First-principles data

At the r2SCAN level, Ru-substituting Cu at the [001] symmetric tilt Σ5 (310) grain boundary in CsCl-type RuAl (substituting for Ru 1.7 Å from the boundary plane, one solute atom per 0.84 nm²) (remark: not checked against measurements) shows an impurity segregation energy with respect to a substitutional lattice site in bulk RuAl (negative if bound) of 0.46 eV.